Computed values

[r2SCAN+rVV10] As16S17 (P2), (11-1) surface plane: surface energy = 0.14 J/m²
[r2SCAN] HfNiSi (Pnma), (112) surface plane, no spin: surface energy = 2.31 J/m²
[r2SCAN+rVV10] HgGeSe (P21/m), (110) surface plane: surface energy = 0.36 J/m²
[r2SCAN] TaNb12In3 (Fm-3), (111) surface: surface energy = 2.04 J/m²
[r2SCAN] CdIn3AsTe4 (P1), (22-1) surface plane: surface energy = 0.38 J/m²
[r2SCAN] Y2GeP (Cmcm), (101) surface plane: surface energy = 0.88 J/m²
[r2SCAN] Tm3Au3Sb4 (I-43d), (310) surface plane (remark: may be polar): surface energy = 0.92 J/m²
[r2SCAN] CaZnSi (P63/mmc), (10-12) surface plane: surface energy = 1.05 J/m²
[r2SCAN] Fe2TiO5 (C2/c), (31-1) surface plane: surface energy = 1.17 J/m²
[r2SCAN+rVV10] ErHSe (P-6m2), (10-11) surface plane: surface energy = 1.23 J/m²
[r2SCAN] Pd7Cu (Fm-3m), (110) surface plane: surface energy = 1.80 J/m²
[r2SCAN] Ir3B2 (Fdd2), (131) surface: surface energy = 2.27 J/m²